Calculated properties

Compound & Symmetry & Case & Method & Remark & Result \\
\hline
C-type lanthanum sesquioxide & - & tungsten interstitial defect & r²SCAN & - & Bader charge of the W atom (defect charge +6) 3.03 e; Bader charge of the W atom (defect charge +5) 2.69 e; Bader charge of the W atom (defect charge +4) 2.34 e; Bader charge of the W atom (defect charge +3) 1.90 e; Bader charge of the W atom (defect charge +2) 1.53 e; Bader charge of the W atom (defect charge +1) 1.16 e \\
Si–O bond breaking in SiF₃-OSn(OH)₃ (a cluster representing tin silicate) via H₃O⁺-assisted hydrolysis in water & - & 3 additional explicit water molecules, 1 M etchant, associative pathway, not the lowest path found & ωB97M-V/C-PCM//B3LYP-D4 & this method missed its lab check; the metal has fewer neighbors than in many solids, so may react far more easily than its film; the metal may hold too few waters; forms with a further bridge, which can be much lower, were left out & Gibbs energy barrier at 25 °C (largest rise from the reactants or any minimum reached first) 43.8 kJ/mol \\
•As≡Ga3 dangling bond with an added H, near the interface of HfO₂ on GaAs(110) & - & 1.1 Å deep in GaAs from interface 2, the bottom (110) face of GaAs in contact with HfO₂ & r²SCAN & one site in one model; this method missed its lab check & As-H bond length (charge state 0) 1.497 Å; harmonic As-H stretch wavenumber (charge state 0) 2260 cm-1; anharmonic As-H stretch wavenumber (charge state 0) 2177 cm-1; harmonic As-D stretch wavenumber (charge state 0) 1609 cm-1; anharmonic As-D stretch wavenumber (charge state 0) 1567 cm-1 \\
α-quartz silicon(IV) oxide & P3₂21 & sulfur–germanium complex (S_O–Ge_Si), charge +1, spin 1/2, about C1 symmetry, nucleus: Si with 3 O at 1.58 to 1.59 Å and 1 S at 2.18 Å, 2.18 Å from the atom with the most spin & HSE06 & - & net spin on the atom (in its Voronoi cell) -0.002 electrons; net s spin on the atom (in its PAW sphere) -0.002 electrons; net p spin on the atom (in its PAW sphere) -0.006 electrons; net d spin on the atom (in its PAW sphere) -0.001 electrons \\
gallium(III) antimonide & - & erbium-for-gallium substitution, charge state 0, off-center Er resembling a vacancy-interstitial pair, defect density 1e20 cm⁻³ & r²SCAN + T-matrix and Boltzmann transport & this method missed its lab check & lattice thermal conductivity at 300 K (with only the defect's mass change) 23.3 W/(m K); lattice thermal conductivity at 300 K (with only the defect's force-constant change) 11.8 W/(m K) \\
N(Al)3 dangling-bond defect near the Al₀.₂₅Ga₀.₇₅N(0001)/Al₂O₃ interface & - & 1.1 Å into the Al0.25Ga0.75N from interface 2, the N face, (000-1), of Al0.25Ga0.75N against Al2O3, total charge 0, reaction: N• + H2 → N-H + H & r²SCAN+rVV10 & one path at one site in one model; not checked against measurements & reaction energy from separated reactants to separated products -0.16 eV \\
reaction Sc(Me-amd)Cp2* → Sc(Me-amd)(Cp)* + (Cp)* on Al/Sc-terminated Al3Sc(111) precovered with 2.5 CH3CH(CH2)CH3 per nm² & - & 2.03 nm² cell, Me-amd: N,N'-dimethylacetamidinate & rev-vdW-DF2 & this method missed its lab check on clean surfaces' barriers; the barrier may be far too high, as the path may not begin at the reactant's lowest pose; the barrier may be far too high, as the top wasn't joined to the reactant; no saddle, as the path falls straight to the products & energy of the proposed path's top above the adsorbed reactant 1.39 eV \\
rutile cell of 16 TiO₂ formula units with 1 Ti replaced with Sc and 1 Li inserted interstitially & - & lowest-energy configuration found, relaxed to zero stress, space group P1, ideal rutile axes with a ≤ b, single domain at 0 K and constant strain & PBEsol & the same calculation in r2SCAN+rVV10 missed its lab check; the rutile cell can't hold a distortion that may lower it; the cell is polar, so this may be a frozen ferroelectric's response; undoped rutile TiO2 comes out much too soft & lowest principal static permittivity 147; middle principal static permittivity 204; highest principal static permittivity 287 \\
β-Si₃N₄(0001) with surface densities of 6.0 nm⁻² for NH₂ and 6.0 nm⁻² for NH & - & band of the C-H stretch of CH bonded to two C (5 modes per cell) at the reacting site after the step N-H* + SiPh(OMe)3 → N-SiPh(OMe)2* + MeOH, slab model with a cell area of 1.5 nm² & r²SCAN+rVV10 & such values missed their lab check in r2SCAN+rVV10; the product may have lower forms & harmonic wavenumber (intensity-weighted mean) 3160 cm-1; anharmonic wavenumber (Morse estimate) 3034 cm-1; harmonic wavenumber with D in place of H 2340 cm-1 \\
the reaction CoCp(CO)2* → CoCp(CO)* + CO* on Si-terminated CoSi2(111) precovered with 3.4 (Cp) per nm² & - & 1.49 nm² cell & harmonic transition-state theory on r²SCAN+rVV10//rev-vdW-DF2 & the same calculation in rev-vdW-DF2 missed its lab check on clean surfaces' barriers; the barrier may be far too high, as the path may not begin at the reactant's lowest pose; the layer rearranges into a higher form than its reference, and a lower one may exist; the search may have missed a lower arrangement of the layer; may be too fast, as any rise to the separated fragments isn't counted & log10 of the forward rate constant in s⁻¹ (200 °C) 0.1; log10 of the forward rate constant in s⁻¹ (300 °C) 1.9; log10 of the forward rate constant in s⁻¹ (400 °C) 3.2; log10 of the reaction probability per collision from the gas (300 °C, if the layer doesn't block it) -9.0 \\
otherwise clean Si0.5Ge0.5(001)-2×1, strained to the lattice of Si (−2.0%) & - & reaction SiHCl* → SiCl* + H* (decomposition of an adsorbed fragment; the group's H moves to a surface Si atom that is two bonds from its site) bridging the two atoms of one dimer (Si and Si), 2.36 nm² cell & r²SCAN+rVV10 & not checked against measurements; one random arrangement of the alloy & reaction energy 0.08 eV \\
t-HfO₂ (101) slab in vacuum (P42/nmc, 8 cation layers) & - & hkl in the 3.6 × 3.6 × 5.2 Å cell setting, 4 H₂O/45 Å² adsorbed on each face & one-shot HSE06 on r²SCAN+rVV10 orbitals and geometries & not checked against measurements; it may have no barrier to the lower form; sensitive to the arrangement of H; only metastable; the k-mesh can miss a band edge & ionisation energy (mean of both faces) 6.44 eV; electron affinity (mean of both faces) 0.97 eV; theoretical band gap (counting any surface states) 5.47 eV \\
gaseous WH & - & name: tungsten monohydride & binary-encounter-Bethe (BEB) theory on Hartree-Fock orbitals with an ωB97M-V threshold & not checked against measurements; its ionization threshold is unsure & electron-impact ionization rate coefficient (Maxwellian electrons, kT = 2 eV) 8.7e-16 m³/s; electron-impact ionization rate coefficient (Maxwellian electrons, kT = 3 eV) 4.8e-15 m³/s; electron-impact ionization rate coefficient (Maxwellian electrons, kT = 5 eV) 2.2e-14 m³/s \\
initially bare Al(111), then modified (added H: 1.2 per nm²) & - & recoil ejection of AlH from the surface, kick along the outward normal to the group AlH as a whole, which has 9 Al-Al and 2 H-Al bonds to the surface and whose Al lies 0.86 Å below the highest atom, 0.83 nm² cell at 0 K & r²SCAN+rVV10 on r²SCAN geometries & the same calculation in r2SCAN missed its lab check on differences between elements' cohesive energies & frozen-atom removal energy (to take neutral AlH far away with every atom frozen) 3.73 eV \\
SiBrCH₃(ads) → CH₃(ads) + SiBr(ads) on C54-TiSi₂(131), Si/Ti-terminated, Miller indices referred to axes a < b < c & - & - & optB88-vdW//rev-vdW-DF2 & not checked against measurements & reaction energy (each species adsorbed separately) 0.50 eV \\
a-In-Ga-O (cation ratio In:Ga = 1:5) & - & Ga atom (bonded to 5 O; 3.26 Å from the defect) at interstitial H (charge -1; as a hydroxyl; nearest metals Ga at 2.5 Å, In at 2.7 Å, Ga at 2.7 Å, Ga at 2.9 Å and Ga at 2.9 Å) & HSE06 on r²SCAN geometries & such values missed their lab check; a learned potential made the glass; metals trap two of the electrons, and in HSE06 such forms are almost never as stable as charge +1 & quadrupole coupling C_Q of ⁷¹Ga 9.2 MHz \\
(010)-oriented monoclinic ZrO₂ between two (001)-oriented TiN electrodes with O added at an areal density of 5.5 nm⁻² & - & added C atom (bonded to 5 Ti at 2.08 to 2.17 Å; in the electrode's outer plane) at C on N's site (in the electrode's outer plane) in a stack & LAK ΔSCF on r²SCAN geometries & atoms' shifts narrowly missed their lab check; one small model of the interface; the oxide's binding energies are probably too high & core-level C 1s binding energy (from the Fermi level, calibrated to one measured line) 281.70 eV \\
hafnium zirconate & Pc & vacancy–magnesium complex (V_O–Mg_Hf), polar orthorhombic phase, Hf and Zr in alternate (001) planes, charge +1, spin 1/2, on the O site with 2 Hf and 1 Zr at a mean 2.11 Å, about C1 symmetry, nucleus: Zr with 7 O at 2.10 to 2.22 Å, 2.15 Å from the atom with the most spin & r²SCAN on HSE06 geometries & this charge is never the stable one & quadrupole coupling eQVzz/h of ⁹¹Zr 13.0 MHz; net spin on the atom (in its Voronoi cell) -0.014 electrons \\
adsorbate-free Cu(111) & - & one impact of a neutral 50 eV Ar atom, 75° off-normal incidence, aimed along a line 1.68 Å from one top-layer Cu atom and 0.98 Å from another, substrate temperature 0 K, depths relative to the highest substrate atom, negative above it & r²SCAN molecular dynamics & one trajectory, not a mean & distance from the projectile to its nearest atom (at 0.8 fs) 4.06 Å; distance from the projectile to its nearest atom (at 5 fs) 3.99 Å; distance from the projectile to its nearest atom (at 9.2 fs) 3.86 Å; distance from the projectile to its nearest atom (at 13.4 fs) 3.62 Å; distance from the projectile to its nearest atom (at 17.6 fs) 3.47 Å; distance from the projectile to its nearest atom (at 21.8 fs) 3.34 Å \\
gaseous MgEt(NH2) & - & name: amido(ethyl)magnesium & binary-encounter-Bethe (BEB) theory on G0W0 levels//ωB97X-D3(BJ) & this method missed its lab check & peak total electron-impact ionization cross section 12.6 Å² \\
θ-Al2O3 & C2/m & F on O's site next to F on O's site, charge -1, spin 1/2, on the O site with 3 Al at a mean 1.83 Å and the O site with 3 Al at a mean 1.79 Å, about C1 symmetry, nucleus: O with 3 Al at 1.79 to 1.84 Å, 3.36 Å from the atom with the most spin & HSE06 & - & isotropic ¹⁷O hyperfine coupling a -48.7 MHz; axial ¹⁷O hyperfine coupling b (A∥ = a + 2b) -4.09 MHz; quadrupole coupling eQVzz/h of ¹⁷O 2.73 MHz; field-gradient asymmetry η 0.20; net spin on the atom (in its Voronoi cell) 0.035 electrons; net s spin on the atom (in its PAW sphere) 0.005 electrons \\
a-Ga-Zn-O (cation ratio Ga:Zn = 1:5) & - & Zn atom (bonded to 4 O; 3.92 Å from the defect) at interstitial H (charge +1; as a hydroxyl; nearest metals Zn at 2.3 Å, Zn at 2.3 Å, Zn at 2.5 Å, Zn at 2.6 Å and Zn at 2.6 Å) & r²SCAN & not checked against measurements; a learned potential made the glass; without the cell's charged background, about 0.2 eV higher per unit of positive charge; with the core hole its sign may differ & initial-state Zn 1s binding-energy shift (relative to its element's mean in the defect-free film) 0.19 eV; initial-state Zn 1s binding-energy shift (relative to the same atom without the defect) 0.15 eV \\
H:Si(100)-2×1 with both atoms of every dimer singly terminated & - & reaction Si-H* + B(OiPr)3 → Si-B(OiPr)2* + iPrOH (ligand exchange on a hydrogen-ended surface), computational cell spanning 1.18 nm^2 & HSE06-D3(BJ)//r²SCAN+rVV10 with a ωB97M-V cluster correction & not checked against measurements & activation barrier (from the adsorbed state) 2.19 eV; transition-state energy (relative to the separated reactants) 1.52 eV; reverse barrier (from the adsorbed products) 0.74 eV; overall barrier (largest rise from any state to a later one, desorption included) 2.19 eV \\
bare Rh(111) slab & - & surface Rh atom (bonded to 9 Rh, and to Si of the adsorbate; 0.1 Å above the adsorbate-free surface's top heavy atom; one of 3 alike) beside the adsorbed product of the step SiMe3* → SiMe2* + Me* (earlier: SiMe3(NMe2) dissociates at its bond to NMe2), adsorbed at an areal density of 1.01/nm² & r²SCAN on r²SCAN+rVV10 geometries & the product may have lower forms & Bader charge of Rh (ground state) -0.41 e; Bader charge of Rh (with the core hole, counting its charge) -0.45 e \\